{"compound": "AgMg2AlSe4 (silver magnesium aluminum selenide)", "space_group": "I-42m", "method": "r2SCAN+rVV10", "largest principal value of the r2SCAN BTE lattice thermal conductivity tensor at room temperature [W m⁻¹ K⁻¹]": 2.66}
{"compound": "2H-silicon carbide", "method": "r2SCAN", "largest principal value of the r2SCAN BTE lattice thermal conductivity tensor at room temperature [W m⁻¹ K⁻¹]": 501.83}
{"compound": "Zn2Sn2Sb3As", "space_group": "C2", "method": "r2SCAN+rVV10", "largest principal value of the r2SCAN BTE lattice thermal conductivity tensor at room temperature [W m⁻¹ K⁻¹]": 11.06}
{"compound": "K5SnP3 (potassium tin phosphide)", "space_group": "P21/c", "system": "temperature: 300", "method": "r2SCAN+rVV10", "largest principal value of the r2SCAN BTE lattice thermal conductivity tensor at room temperature [W m⁻¹ K⁻¹]": 0.74, "average lattice thermal conductivity κ_L at room temperature without isotope scattering (Boltzmann transport equation, r2SCAN) [W m⁻¹ K⁻¹]": 0.64, "relative weight of four-phonon processes in the scattering of heat-conducting phonons at room temperature (r2SCAN Boltzmann transport) [%]": 10.4, "Λ at κ_cum/κ_L = 0.5 (r2SCAN phonon BTE, 300 K) [nm]": 15.1, "a-axis lattice thermal conductivity at room temperature (r2SCAN, phonon BTE) [W m⁻¹ K⁻¹]": 0.65, "r2SCAN lattice thermal conductivity κ_L in the b direction at room temperature from the phonon Boltzmann equation [W m⁻¹ K⁻¹]": 0.54}
{"compound": "ZnGaON", "space_group": "R3m", "system": "temperature: 300, grain: 20", "method": "r2SCAN", "largest principal value of the r2SCAN BTE lattice thermal conductivity tensor at room temperature [W m⁻¹ K⁻¹]": 60.78, "average lattice thermal conductivity κ_L at room temperature without isotope scattering (Boltzmann transport equation, r2SCAN) [W m⁻¹ K⁻¹]": 63.86, "relative weight of four-phonon processes in the scattering of heat-conducting phonons at room temperature (r2SCAN Boltzmann transport) [%]": 6.4, "Λ at κ_cum/κ_L = 0.5 (r2SCAN phonon BTE, 300 K) [nm]": 196.2, "a-axis lattice thermal conductivity at room temperature (r2SCAN, phonon BTE) [W m⁻¹ K⁻¹]": 60.78, "r2SCAN lattice thermal conductivity κ_L in the b direction at room temperature from the phonon Boltzmann equation [W m⁻¹ K⁻¹]": 60.78}
{"compound": "ZnBe3Se4 (zinc beryllium selenide)", "space_group": "P-43m", "method": "r2SCAN", "largest principal value of the r2SCAN BTE lattice thermal conductivity tensor at room temperature [W m⁻¹ K⁻¹]": 28.81}
{"compound": "HgIn2Te4", "space_group": "R3", "system": "temperature: 300", "method": "r2SCAN+rVV10", "largest principal value of the r2SCAN BTE lattice thermal conductivity tensor at room temperature [W m⁻¹ K⁻¹]": 0.89, "average lattice thermal conductivity κ_L at room temperature without isotope scattering (Boltzmann transport equation, r2SCAN) [W m⁻¹ K⁻¹]": 0.83, "relative weight of four-phonon processes in the scattering of heat-conducting phonons at room temperature (r2SCAN Boltzmann transport) [%]": 14.9, "Λ at κ_cum/κ_L = 0.5 (r2SCAN phonon BTE, 300 K) [nm]": 69.9, "a-axis lattice thermal conductivity at room temperature (r2SCAN, phonon BTE) [W m⁻¹ K⁻¹]": 0.81, "r2SCAN lattice thermal conductivity κ_L in the b direction at room temperature from the phonon Boltzmann equation [W m⁻¹ K⁻¹]": 0.81}
{"compound": "wurtzite gallium phosphide", "space_group": "P63mc", "system": "temperature: 300", "method": "r2SCAN", "largest principal value of the r2SCAN BTE lattice thermal conductivity tensor at room temperature [W m⁻¹ K⁻¹]": 111.47, "average lattice thermal conductivity κ_L at room temperature without isotope scattering (Boltzmann transport equation, r2SCAN) [W m⁻¹ K⁻¹]": 120.00, "relative weight of four-phonon processes in the scattering of heat-conducting phonons at room temperature (r2SCAN Boltzmann transport) [%]": 18.8, "Λ at κ_cum/κ_L = 0.5 (r2SCAN phonon BTE, 300 K) [nm]": 1090.1, "a-axis lattice thermal conductivity at room temperature (r2SCAN, phonon BTE) [W m⁻¹ K⁻¹]": 111.47, "r2SCAN lattice thermal conductivity κ_L in the b direction at room temperature from the phonon Boltzmann equation [W m⁻¹ K⁻¹]": 111.47, "experimental value": "GaP (cubic, F-43m): thermal conductivity 75.2 W/(m K) (298 K)"}
{"compound": "BaCa2O3 (barium calcium oxide)", "space_group": "P-3m1", "method": "r2SCAN", "largest principal value of the r2SCAN BTE lattice thermal conductivity tensor at room temperature [W m⁻¹ K⁻¹]": 4.32}
{"compound": "InAl3As4", "space_group": "P-43m", "system": "temperature: 300", "method": "r2SCAN+rVV10", "largest principal value of the r2SCAN BTE lattice thermal conductivity tensor at room temperature [W m⁻¹ K⁻¹]": 30.44, "average lattice thermal conductivity κ_L at room temperature without isotope scattering (Boltzmann transport equation, r2SCAN) [W m⁻¹ K⁻¹]": 30.52, "relative weight of four-phonon processes in the scattering of heat-conducting phonons at room temperature (r2SCAN Boltzmann transport) [%]": 13.1, "Λ at κ_cum/κ_L = 0.5 (r2SCAN phonon BTE, 300 K) [nm]": 265.3, "a-axis lattice thermal conductivity at room temperature (r2SCAN, phonon BTE) [W m⁻¹ K⁻¹]": 30.44, "r2SCAN lattice thermal conductivity κ_L in the b direction at room temperature from the phonon Boltzmann equation [W m⁻¹ K⁻¹]": 30.44}
{"compound": "PtSe2 (platinum diselenide)", "space_group": "Fd-3m", "system": "temperature: 300", "method": "r2SCAN", "largest principal value of the r2SCAN BTE lattice thermal conductivity tensor at room temperature [W m⁻¹ K⁻¹]": 24.51, "average lattice thermal conductivity κ_L at room temperature without isotope scattering (Boltzmann transport equation, r2SCAN) [W m⁻¹ K⁻¹]": 25.53, "relative weight of four-phonon processes in the scattering of heat-conducting phonons at room temperature (r2SCAN Boltzmann transport) [%]": 5.6, "Λ at κ_cum/κ_L = 0.5 (r2SCAN phonon BTE, 300 K) [nm]": 375.8, "a-axis lattice thermal conductivity at room temperature (r2SCAN, phonon BTE) [W m⁻¹ K⁻¹]": 24.51, "r2SCAN lattice thermal conductivity κ_L in the b direction at room temperature from the phonon Boltzmann equation [W m⁻¹ K⁻¹]": 24.51, "experimental value": "PtSe2 (P-3m1): thermal conductivity 40.42 W/(m K) (in the basal plane, 59 nm thick flake, from Eg mode, optothermal Raman)"}
{"compound": "Cu3Au3Ta2Te8", "space_group": "R3m", "system": "temperature: 300", "method": "r2SCAN", "largest principal value of the r2SCAN BTE lattice thermal conductivity tensor at room temperature [W m⁻¹ K⁻¹]": 1.78, "average lattice thermal conductivity κ_L at room temperature without isotope scattering (Boltzmann transport equation, r2SCAN) [W m⁻¹ K⁻¹]": 1.78, "relative weight of four-phonon processes in the scattering of heat-conducting phonons at room temperature (r2SCAN Boltzmann transport) [%]": 10.9, "Λ at κ_cum/κ_L = 0.5 (r2SCAN phonon BTE, 300 K) [nm]": 96.0, "a-axis lattice thermal conductivity at room temperature (r2SCAN, phonon BTE) [W m⁻¹ K⁻¹]": 1.77, "r2SCAN lattice thermal conductivity κ_L in the b direction at room temperature from the phonon Boltzmann equation [W m⁻¹ K⁻¹]": 1.77}